DFT results

| formula | space group | system | functional | calculated max. energy gap near E_F [eV] | calculated occupied-unoccupied gap [eV] |
|---|---|---|---|---|---|
| RbBeCl₃ | #36 | neutral fluorine in an interstitial position (Fᵢ), 30-atom cell | DFT-LDA | 4.326 | 0.599 |
| ScBi₃S₆ | #148 | selenium-on-sulfur substitution (SeS) (site 2 of 2), 1 in 24 | DD-RSH-CAM | 2.601 | 2.601 |